Calculated properties

Compound  Theory  Mo-O distance (new bond in the first product) [Å]  Mo-O Mayer bond order (new bond in the first product)  Hirshfeld charge on the Mo in the first product [e]  H-Cl distance (new bond in the second product) [Å]  H-Cl Mayer bond order (new bond in the second product)
protonolysis reaction MoO2(CH3O)Cl(g) + CH3OH(g) → MoO2(CH3O)2(g) + HCl(g)  ωB97X-D3(BJ)  1.85  0.89  1.00  1.28  0.99